Computed values

Sn2Mn2Ca (I4/mmm), at the lattice parameters of BaMn2Sn2
functional: PBEsol+SOC
density of states within about 0.2 eV of the Fermi level: 0.449 states/eV per atom
largest spin moment on one atom: 3.546 μB
largest orbital moment on one atom, in size: 0.030 μB

InSiS3 (C2/m)
functional: r²SCAN+D3(BJ)
electron effective mass: 0.55 m_e